At the PBEsol level, EuSb2O4I (P4/mmm, no. 123) shows a lowest zone-center optical phonon frequency (negative if imaginary) of 60.99 cm^-1.